First-principles data

Pb4Sn3S7 in Imm2, -4.5% uniaxial strain along [100], other dimensions held; HSE; E<sub>strain</sub>: 15.67 meV atom⁻¹; σ (uniaxial, tension positive): -4.518 GPa
cubic strontium nickelate; AM05+U; density of electronic states g(E) within roughly 0.2 eV on either side of the Fermi level: 0.488 states/eV per atom
VPO<sub>5</sub> (vanadium oxyphosphate) in P4/nmm, relaxed from P4/nmm; BEEF-vdW; G<sub>H</sub>: 31.09 GPa; VRH-averaged elastic modulus E: 78.18 GPa; elastic stiffness c11: 241.7 GPa; elastic stiffness c12: 83.66 GPa; elastic stiffness c13: 12.07 GPa
LaLu5IrSe2 in Amm2; PET-MAD-S 1.6 (machine-learned potential) (remark: doubtful: it relaxed to a cell whose proportions differ from the given one's by over 8%); formation enthalpy: -0.94 eV atom⁻¹